Task: estimate the HSE06 hybrid DFT result for Tc on Ga's site in zinc-blende GaP [F-43m] (charge -1, spin 1/2, about C3v symmetry, nucleus: Tc with 4 P at 2.29 to 2.33 Å, part of the defect and with the most spin) (remark: transition-metal guests' couplings missed their lab check; the orbital term is left out, and may be large).
Answer: ⁹⁹Tc principal hyperfine coupling constant of smallest magnitude 92.8 MHz, intermediate-magnitude principal value of the ⁹⁹Tc hyperfine tensor -225 MHz, ⁹⁹Tc HFC tensor principal component (largest in magnitude) -225 MHz and core-polarisation contribution to the ⁹⁹Tc Fermi contact term -39.7 MHz